amorphous SiO$_{2}$ with a free OH surface concentration of 1.4 × 10¹⁴ cm⁻², one impact of a neutral 35 eV Ar atom, incident along the normal, aimed at a point 0.1 Å from the highest Si atom, on a line that passes 1.28 Å from O at the top and 1.96 Å from H 0.1 Å above the top, slab at 0 K; r2SCAN molecular dynamics (remark: one trajectory, not a mean; a learned potential made the glass); largest kinetic energy acquired by a recoiling H atom of the target 0.56 eV